[DFT-HSE06] O_i near the o-Hf0.5Zr0.5O2(100)/a-SiO2 interface, 4.8 Å into the amorphous SiO2 from interface 1, bonded to 2 Si at charge 0, bonded to 2 Si at charge -2, Fermi level at the VBM of orthorhombic Hf0.5Zr0.5O2, against O2 molecules (remark: one site in one model; the defect moves or rebonds away from this site; its depth differs with its charge; not checked against measurements): formation energy for a defect charge of -1 = 5.19 eV, formation energy for a defect charge of -2 = 8.27 eV